Simulation summary

formula	space group	theory	remark	hole effective mass (harmonic mean over directions) [m_0]
Li2MgF4	Cmmm	r2SCAN	doubtful	3.320